Calculated properties

Calculations on trigonal Sn2VHfS8 in P3m1, No. 156 (NM calculation) with HSE06+D3(BJ) yield a calculated band gap of 0.00 eV.
With HSE06, we obtain for Y4Ir3Au in P4/mmm (at 6 GPa) a calculated band gap of 0.00 eV.
With r²SCAN, we obtain for orthorhombic PbInFe in Ima2, No. 46 a net moment of 0.84 μB per atom.
With HSE06+D3(BJ), we obtain for monoclinic SO3 in P2_1/c, No. 14 an onset of strong absorption (10 per μm) of 8.485 eV, a reflectance at 589 nm of 5.786 %, a refractive index at 589 nm of 1.633, an extinction coefficient at 589 nm of 0.000, a refractive index at 193 nm of 1.801 and an extinction coefficient at 193 nm of 0.000.
With HISS, we obtain for tetragonal MgNb2 in I4/mmm, No. 139 a lowest optical phonon at the zone centre (negative if imaginary) of 189.5 cm⁻¹.
With HSE06, we obtain for tetragonal AuMgCa2N in P4/mmm, No. 123 an elastic constant C33 of 128.4 GPa, an elastic constant C44 of 26.44 GPa, a Poisson's ratio (Hill average) of 0.283, a longitudinal speed of sound in a polycrystal of 4.529 km/s, a transverse speed of sound in a polycrystal of 2.491 km/s and an elastic Debye temperature of 304.1 K.
With PET-MAD-S 1.6+D3(BJ) (machine-learned potential), we obtain for orthorhombic HgCdMgTe3 in C222_1, No. 20 a shear modulus (Hill average) of 11.94 GPa, a Young's modulus (Hill average) of 32.59 GPa, a Poisson's ratio (Hill average) of 0.365, a longitudinal speed of sound in a polycrystal of 3.101 km/s, a transverse speed of sound in a polycrystal of 1.430 km/s and an elastic Debye temperature of 147.8 K.
Calculations on TiNb4C4 in I4/m (-1% uniaxial strain along [110]) with TPSS yield a density of states within about 0.2 eV of the Fermi level of 0.462 states/eV per atom.
With PET-OMat-S (machine-learned potential), we obtain for Nb4RuAlC2 in P-6m2 a lowest optical phonon at the zone centre (negative if imaginary) of 62.36 cm⁻¹.
With rev-vdW-DF2, we obtain for orthorhombic SnPbTe2 in Amm2, No. 38 a calculated smallest direct gap of 0.664 eV.
With PBEsol+SOC, we obtain for Pt2Pd3Si4 in P3m1 (at 5 GPa) a density of states within about 0.2 eV of the Fermi level of 0.379 states/eV per atom.
Calculations on orthorhombic NiPt in Pmmn, No. 59 with PBEsol yield a longest distance from Pt to its first shell of neighbours of 2.740 Å.
Calculations on monoclinic VNiO4 in P2/c, No. 13 with PBEsol yield a volume of 9.1 Å³ per atom.
Calculations on tetragonal Au6CeSi2 in P4/mmm, No. 123 with HSE06 yield a net moment of 0.12 μB per atom.
Calculations on CsRbK4Br6 in C2/m with HSE06 yield a volume of 39.9 Å³ per atom.
Calculations on monoclinic CdIn4S3 in P2/c, No. 13 with HSE06 yield a density of states within about 0.4 eV of the Fermi level of 0.217 states/eV per atom.
With PBEsol, we obtain for rhombohedral InKSe2 in R-3m, No. 166 a bulk modulus of 40 GPa.
Calculations on monoclinic VCdZnN3 in Cm, No. 8 (same cell size and shape as ZnCdTaN3) with LAK yield a calculated smallest direct gap of 1.790 eV.
With BEEF-vdW, we obtain for trigonal Hf2LiN3 in P-3m1, No. 164 a calculated band gap of 1.97 eV.
Calculations on cubic Cu3ZrS4 in P-43m, No. 215 with PET-OMat-S (machine-learned potential) yield a shear modulus (Hill average) of 19.71 GPa, a Young's modulus (Hill average) of 49.99 GPa, an elastic constant C11 of 80.87 GPa, an elastic constant C12 of 13.47 GPa, an elastic constant C44 of 13.55 GPa and a Poisson's ratio (Hill average) of 0.268.
With PBEsol, we obtain for Pb2SiGe2 in Cm (remark: doubtful: the k-mesh, or the interpolation on it, may be too coarse) a density of states within about 0.2 eV of the Fermi level of 0.168 states/eV per atom.
With HSE06, we obtain for trigonal FeBaSeO6 in P312, No. 149 (same cell size and shape as BaFeTeO6) a calculated band gap of 2.53 eV.
With rev-vdW-DF2, we obtain for NbPb2S5Se in P3m1 a volume of 22.9 Å³ per atom.
With r2SCAN+SOC, we obtain for hexagonal Zr3Hf3GeSi2 in P-62m, No. 189 (under biaxial strain of +1% in the (11-20) plane) a density of states within about 0.2 eV of the Fermi level of 0.517 states/eV per atom.
With HSE06+D3, we obtain for SbSeI in P63mc a bulk modulus of 18 GPa.
With rVV10, we obtain for monoclinic Sn4AtI7 in Cm, No. 8 (same cell size and shape as Pb4AtI7) a mean electron mass of 0.29 electron masses.
With LDA, we obtain for tetragonal Fe2RuV in P4/mmm, No. 123 a net moment of 0.37 μB per atom.
With EAM (force field), we obtain for orthorhombic Ni3Pt3Co in Imm2, No. 44 a volume of 12.5 Å³ per atom.
With HLE17, we obtain for spinel CdAl2O4 in Fd-3m (at 4 GPa) (remark: doubtful) a hole mass (harmonic mean over directions) of 0.948 m_e.
Calculations on orthorhombic AlCuNi in Imma, No. 74 (3 GPa) with HSEsol (remark: doubtful: the k-mesh, or the interpolation on it, may be too coarse) yield a density of states within about 0.2 eV of the Fermi level of 0.372 states/eV per atom.
Calculations on trigonal InAg6Ba2 in P-3m1, No. 164 with HSE06 yield an energy of formation of -0.20 eV per atom.
With HSE06+D3(BJ), we obtain for Cu2Te in Cmcm (-1% biaxial strain in the (010) plane) a calculated band gap of 0.00 eV. Experimentally, unstrained Cu2Te (phase not stated) has an optical gap of 1.04 eV (optical).